r²SCAN run on TaRh₆Pt₅ in Cmmm finished: ηQ(Ta) = 0.88
r²SCAN+rVV10 run on AgSbTeSe in Cm finished: ηQ(Sb) = 0.05
r²SCAN run on Ba8PdSn2 in C2/m, 119Sn Mössbauer spectrum finished: ηQ(Sn) = 0.80
r²SCAN run on Sr₂CuSi in Amm2 finished: ηQ(Cu) = 0.06
r²SCAN run on Y3RhIr2Zn2Sn in Amm2 finished: ηQ(Sn) = 0.25
r²SCAN run on MoRuRhIr in Pmmm finished: ηQ(Mo) = 0.72
r²SCAN run on La₂Ni₄AuAs₃ in P4̄m2 finished: ηQ(La) = 0.32, principal EFG component Vzz at the Au site = 12.6 ×10²¹ V/m², ηQ(Au) = 0.00
r²SCAN run on La₂Pd₄AuAs₃ in P4̄m2 finished: ηQ(La) = 0.30, principal EFG component Vzz at the Au site = 13.2 ×10²¹ V/m², ηQ(Au) = 0.00
r²SCAN run on Nb₂IrZn in Pmmm finished: ηQ(Nb) = 0.20, principal EFG component Vzz at the Ir site = -13.2 ×10²¹ V/m², ηQ(Ir) = 0.84
r²SCAN run on La₂IrPt₃Sb₄ in P4̄m2 finished: ηQ(La) = 0.15, principal EFG component Vzz at the Ir site = -15.4 ×10²¹ V/m², ηQ(Ir) = 0.00
r²SCAN run on MgAgZn₂ in P4mm finished: ηQ(Ag) = 0.00
r²SCAN run on CaYB in Cmcm finished: ηQ(Ca) = 0.67, highest nuclear quadrupole resonance frequency of calcium = 0.549 MHz, ηQ(Y) = 0.34
r²SCAN run on RhPtGe₂ in Pmn2₁ finished: ηQ(Rh) = 0.63, principal EFG component Vzz at the Pt site = 13.9 ×10²¹ V/m², ηQ(Pt) = 0.34
r²SCAN run on Y₃Mg₂RhIr₂In in Amm2 finished: ηQ(Rh) = 0.13
r²SCAN+rVV10 run on TlCuHgS₂ in P2/c finished: ηQ(Tl) = 0.22
r²SCAN run on CrIr2 in Pnma finished: ηQ(Cr) = 0.14
r²SCAN run on PdPt₂B in Cmcm finished: ηQ(B) = 0.37
r²SCAN run on HfAuZn11 in C2/m finished: ηQ(Hf) = 0.39, principal EFG component Vzz at the Au site = 7.91 ×10²¹ V/m², ηQ(Au) = 0.77
r²SCAN run on Ba₂Ag₃AuGa₄ in P4̄m2 finished: ηQ(Ba) = 0.10, principal EFG component Vzz at the Au site = 13.9 ×10²¹ V/m², ηQ(Au) = 0.00
r²SCAN run on RuOF in P41212 finished: ηQ(Ru) = 0.44
r²SCAN run on MnNi₂Pt₈ in C2/m finished: ηQ(Ni) = 0.19
r²SCAN run on WCrNiIr in Pmmm finished: ηQ(W) = 0.59
r²SCAN run on WIr₂ in Cmcm finished: ηQ(W) = 0.78
r²SCAN+rVV10 run on TaS₄At in P1̄ finished: ηQ(Ta) = 0.12, ηQ(At) = 0.23